Crystal, Method, W_sep [J m-2], Shortest film–substrate distance [Å], Potential step due to the interface dipole [eV]
P63/mmc WS2(0001) on Pna21 CdP2(100), r2SCAN+rVV10, 0.35, 2.89, -0.09
Ibam SiS2(010) on Fm-3m PbSe(100), r2SCAN+rVV10, 0.23, 3.45, -0.11